## Ca11Al14O32 (C2), self-trapped hole
DFT-r2SCAN results
energy gain of the trapped state over the delocalized state: 1.25 eV
level energy relative to the VBM (E − E$_{VBM}$): 2.54 eV
lattice distortion energy: 1.29 eV

## BaAs$_{2}$O$_{6}$ (C2/c, No. 15), hole self-trapping
DFT-r2SCAN results
energy gain of the trapped state over the delocalized state: 0.88 eV
level energy relative to the VBM (E − E$_{VBM}$): 2.42 eV
lattice distortion energy: 1.54 eV

## CdAlSbTe (R3m, No. 160), hole self-trapping
r²SCAN+rVV10 results
remark: no self-trapped carrier was found
energy gain of the trapped state over the delocalized state: 0.00 eV

## CaC$_{2}$ (I4/mmm, No. 139), electron trapped by its own lattice distortion
DFT-r2SCAN results
remark: no self-trapped carrier was found
energy gain of the trapped state over the delocalized state: 0.00 eV

## half-Heusler YPdBi, electron trapped by its own lattice distortion
DFT-r2SCAN results
remark: no self-trapped carrier was found
energy gain of the trapped state over the delocalized state: 0.00 eV

## Ba$_{2}$GeS$_{4}$ (Pnma, No. 62), hole self-trapping
r²SCAN+rVV10 results
remark: The perfect crystal gains by a distortion that a defect or a carrier set off in another calculation, so it is probably unstable at 0 K, and these numbers are for the undistorted form
energy gain of the trapped state over the delocalized state: 0.38 eV
level energy relative to the VBM (E − E$_{VBM}$): 1.10 eV
lattice distortion energy: 0.72 eV

## NaBS$_{2}$ (R-3c, No. 167), electron trapped by its own lattice distortion
DFT-r2SCAN results
energy gain of the trapped state over the delocalized state: 0.13 eV
energy level below the conduction band minimum: 1.06 eV
lattice distortion energy: 0.93 eV

## PdGeSeS$_{2}$ (C2/m, No. 12), electron trapped by its own lattice distortion
r²SCAN+rVV10 results
remark: no self-trapped carrier was found
energy gain of the trapped state over the delocalized state: 0.00 eV

## BaSn$_{2}$O$_{2}$(OH)$_{2}$ (P2$_{1}$/m, No. 11), electron trapped by its own lattice distortion
r²SCAN+rVV10 results
remark: no self-trapped carrier was found
energy gain of the trapped state over the delocalized state: 0.00 eV

## beta-Si$_{3}$N$_{4}$, hole self-trapping
DFT-r2SCAN results
energy gain of the trapped state over the delocalized state: 0.16 eV
level energy relative to the VBM (E − E$_{VBM}$): 0.87 eV
lattice distortion energy: 0.71 eV

## GaAlSb$_{2}$ (R3m, No. 160), electron trapped by its own lattice distortion
r²SCAN+rVV10 results
remark: no self-trapped carrier was found
energy gain of the trapped state over the delocalized state: 0.00 eV

## MgZn$_{4}$S$_{5}$ (P3m1, No. 156), hole self-trapping
DFT-r2SCAN results
remark: no self-trapped carrier was found
energy gain of the trapped state over the delocalized state: 0.00 eV